First-principles data

## Ni6CuAl (P4/mmm), Zn substituting for Cu, 1 in 4
SevenNet-0 (machine-learned potential) results
substitution energy: -0.59 eV

## rhombohedral ordered GeTe₀.₂₅Se₀.₇₅ (R3m), P atom occupying a Te lattice site (PTe), 1 of 4 replaced
WC results
remark: doubtful: it includes the strain energy of another functional's geometry
substitution energy: 0.42 eV

## zinc-blende AlN, Cd atom occupying an Al lattice site (CdAl), 1 of 16 replaced
MACE-MPA-0 (machine-learned potential) results
substitution energy: 4.89 eV

## MoTe2 (P21/m), Sb substituting for Te (site 3 of 4), 1 in 16
r2SCAN results
remark: doubtful: it includes the strain energy of another functional's geometry
substitution energy: 0.81 eV

## orthorhombic Zn₂CdO₃ (Imm2), In atom occupying a Zn lattice site (InZn), 1 of 10 replaced
PBE results
remark: doubtful: it includes the strain energy of another functional's geometry
substitution energy: 0.05 eV

## wurtzite MgO, In atom occupying a Mg lattice site (InMg), 1 of 18 replaced
LDA results
remark: doubtful: it includes the strain energy of another functional's geometry
substitution energy: 3.61 eV

## trigonal HgCd₅S₃Te₃ (P3m1), Sb atom occupying a Te lattice site (SbTe) (site 2 of 3), 1 of 9 replaced
PW91 results
remark: doubtful: it includes the strain energy of another functional's geometry
substitution energy: 1.46 eV

## hexagonal WNbTe₄ (P6̄m2), Al atom occupying a Nb lattice site (AlNb), 1 of 4 replaced
PET-MAD-S 1.6 (machine-learned potential) results
remark: doubtful: it includes the strain energy of another functional's geometry
substitution energy: 1.72 eV

## monoclinic ordered YTa₀.₅Nb₀.₅O₄ (C2), Ba atom occupying an Y lattice site (BaY) (site 2 of 2), 1 of 4 replaced
r2SCAN results
remark: doubtful: it includes the strain energy of another functional's geometry
substitution energy: 5.89 eV

## orthorhombic BiSn₂Sr₄SbP₄ (Fmm2), Ba atom occupying a Sr lattice site (BaSr) (next to 5 P and 1 Sn), 1 of 8 replaced
PBE results
substitution energy: 0.02 eV

## B2 AlRu, Si atom occupying an Al lattice site (SiAl), 1 of 16 replaced
SevenNet-l3i5 (machine-learned potential) results
substitution energy: -0.42 eV

## tetragonal CuMgAs (P4/nmm), C atom occupying an As lattice site (CAs), 1 of 8 replaced
PBE+D3(BJ) results
remark: doubtful: it includes the strain energy of another functional's geometry
substitution energy: 3.47 eV

## trigonal Al₂SrSi₂ (P3̄m1), Cd atom occupying an Al lattice site (CdAl), 1 of 12 replaced
PBE results
substitution energy: 0.65 eV

## rhombohedral ordered CoGe₀.₂₅Si₀.₇₅ (R3), Fe atom occupying a Co lattice site (FeCo) (next to 6 Co, 1 Ge and 6 Si), 1 of 16 replaced
PBE results
remark: doubtful
substitution energy: 0.29 eV

## monoclinic ordered Ga₀.₅Al₀.₅B₂N₃ (Cm), Sn atom occupying an Al lattice site (SnAl), 1 of 6 replaced
r2SCAN results
substitution energy: 8.54 eV

## cubic perovskite TiSrO₃, Ni atom occupying a Ti lattice site (NiTi), 1 of 7 replaced
PBEsol results
substitution energy: 7.86 eV

## rhombohedral ordered In₀.₅Al₀.₅P₀.₅Sb₀.₅ (R3m), Sn atom occupying a P lattice site (SnP), 1 of 7 replaced
PBEsol results
substitution energy: 0.48 eV

## trigonal ordered Ga₀.₅Al₀.₅As₀.₅Sb₀.₅ (P3m1), Se atom occupying a Sb lattice site (SeSb), at a (0001) biaxial strain of -2% (ordered structure's axes), site fraction 1/9
LDA results
remark: doubtful
substitution energy: -0.51 eV

## MgZnSe2 (P63mc), Cu substituting for Mg, under +1.2% of biaxial strain in the (0001) plane (on the ordered crystal's own axes), 1 in 8
PET-OMat-S (machine-learned potential) results
substitution energy: 2.50 eV

## orthorhombic ordered Si₀.₅Ge₀.₅ (Pmma), P atom occupying a Si lattice site (PSi), 1 of 16 replaced
PBE results
remark: doubtful: it includes the strain energy of another functional's geometry
substitution energy: 0.50 eV

## trigonal Pb₃BrI₅ (P3m1), Se atom occupying an I lattice site (SeI) (site 1 of 5), 1 of 20 replaced
SevenNet-0 (machine-learned potential) results
remark: doubtful: it includes the strain energy of another functional's geometry
substitution energy: 1.15 eV

## In3GaTe2Se2 (P3m1), Cl substituting for Se (next to 3 Ga), 1 in 8
SevenNet-0+D3(BJ) (machine-learned potential) results
substitution energy: -0.36 eV

## rhombohedral Ga₂AsBi (R3m), Sb atom occupying an As lattice site (SbAs), 1 of 13 replaced
LDA results
substitution energy: 0.15 eV

## Pt3CuAl4 (R3), In substituting for Al (next to 1 Cu and 6 Pt), 1 in 16
PET-MAD-S 1.6 (machine-learned potential) results
substitution energy: 1.54 eV